r2SCAN meta-GGA predicts that K₂Zn₂O₃ (#14) has a density ρ of 4.12 g/cm3, an energy relative to competing phases of 1 meV per atom and an E_coh of 3.43 eV/atom.